Computed values

- Cs2InBiBrCl5 (I4mm): PBE volume per atom 39.0 A^3/atom
- trigonal Al<sub>6</sub>P<sub>5</sub>N (P31m, no. 157), biaxial ε<sub>∥</sub> = +2.4%, (0001) plane: LAK E<sub>strain</sub> 15.25 meV per atom, direction-averaged in-plane stress σ<sub>ip</sub> (positive for tension) 5.323 GPa